Computed values

formula, space group, method, cell volume per atom [A^3/atom]
Pb4SSe3, P4/mmm, HSE06, 28.7